Calculated properties

Task: estimate the binary-encounter-Bethe (BEB) theory on Hartree-Fock orbitals with an ωB97M-V threshold result for gaseous BrNO (name: nitrosyl bromide) (remark: not checked against measurements).
Answer: total EI cross section (100 eV) 6.58 Å², total EI cross section (200 eV) 5.25 Å², total EI cross section (500 eV) 3.11 Å² and total EI cross section (1000 eV) 1.89 Å²

Q: What does binary-encounter-Bethe (BEB) theory on Hartree-Fock orbitals with an ωB97M-V threshold give for gaseous Hf(O)H2 (name: dihydridooxohafnium) (remark: not checked against measurements; Hartree-Fock's electronic state may differ from DFT's)?
A: The total EI cross section (100 eV) is 6.69 Å², the total EI cross section (200 eV) is 5.35 Å², the total EI cross section (500 eV) is 3.18 Å² and the total EI cross section (1000 eV) is 1.94 Å².

Task: estimate the binary-encounter-Bethe (BEB) theory on Hartree-Fock orbitals with an ωB97M-V threshold result for gaseous ScCl3(OMe2) (name: trichloro(dimethyl ether)scandium) (remark: not checked against measurements; Hartree-Fock's electronic state may differ from DFT's).
Answer: total EI cross section (100 eV) 18.4 Å², total EI cross section (200 eV) 14.6 Å², total EI cross section (500 eV) 8.59 Å² and total EI cross section (1000 eV) 5.21 Å²

Task: estimate the binary-encounter-Bethe (BEB) theory on Hartree-Fock orbitals with an ωB97M-V threshold result for gaseous BEt2Cl (name: chlorodiethylborane) (remark: not checked against measurements).
Answer: total EI cross section (100 eV) 15.3 Å², total EI cross section (200 eV) 12.0 Å², total EI cross section (500 eV) 6.99 Å² and total EI cross section (1000 eV) 4.22 Å²

Task: estimate the binary-encounter-Bethe (BEB) theory on Hartree-Fock orbitals with an ωB97M-V threshold result for gaseous InF3(thf) (name: trifluoro(tetrahydrofuran)indium) (remark: not checked against measurements).
Answer: total EI cross section (100 eV) 16.2 Å², total EI cross section (200 eV) 14.3 Å², total EI cross section (500 eV) 9.17 Å² and total EI cross section (1000 eV) 5.77 Å²

Task: estimate the binary-encounter-Bethe (BEB) theory on Hartree-Fock orbitals with an ωB97M-V threshold result for gaseous tBuCl (name: tert-butyl chloride) (remark: not checked against measurements).
Answer: total EI cross section (100 eV) 13.4 Å², total EI cross section (200 eV) 10.5 Å², total EI cross section (500 eV) 6.13 Å² and total EI cross section (1000 eV) 3.70 Å²

Task: estimate the binary-encounter-Bethe (BEB) theory on Hartree-Fock orbitals with an ωB97M-V threshold result for gaseous AlH3(OH2) (name: aquatrihydridoaluminium) (remark: not checked against measurements).
Answer: total EI cross section (100 eV) 6.37 Å², total EI cross section (200 eV) 4.85 Å², total EI cross section (500 eV) 2.77 Å² and total EI cross section (1000 eV) 1.67 Å²

Q: What does binary-encounter-Bethe (BEB) theory on Hartree-Fock orbitals with an ωB97M-V threshold give for gaseous MnO(OH)2 (name: dihydroxooxomanganese) (remark: not checked against measurements; its ionization threshold is unsure; Hartree-Fock's electronic state may differ from DFT's)?
A: The total EI cross section (100 eV) is 7.40 Å², the total EI cross section (200 eV) is 6.66 Å², the total EI cross section (500 eV) is 4.36 Å² and the total EI cross section (1000 eV) is 2.77 Å².

Task: estimate the binary-encounter-Bethe (BEB) theory on Hartree-Fock orbitals with an ωB97M-V threshold result for gaseous YCl3(OH2) (name: aquatrichloroyttrium) (remark: not checked against measurements; Hartree-Fock's electronic state may differ from DFT's).
Answer: total EI cross section (100 eV) 14.9 Å², total EI cross section (200 eV) 11.7 Å², total EI cross section (500 eV) 6.80 Å² and total EI cross section (1000 eV) 4.11 Å²

Q: What does binary-encounter-Bethe (BEB) theory on Hartree-Fock orbitals with an ωB97M-V threshold give for gaseous AlMe(OMe)2 (name: dimethoxo(methyl)aluminium) (remark: not checked against measurements)?
A: The total EI cross section (100 eV) is 14.1 Å², the total EI cross section (200 eV) is 11.4 Å², the total EI cross section (500 eV) is 6.80 Å² and the total EI cross section (1000 eV) is 4.14 Å².

Task: estimate the binary-encounter-Bethe (BEB) theory on Hartree-Fock orbitals with an ωB97M-V threshold result for gaseous InBr3(C2H4) (name: tribromo(ethylene)indium) (remark: not checked against measurements).
Answer: total EI cross section (100 eV) 19.5 Å², total EI cross section (200 eV) 15.0 Å², total EI cross section (500 eV) 8.72 Å² and total EI cross section (1000 eV) 5.28 Å²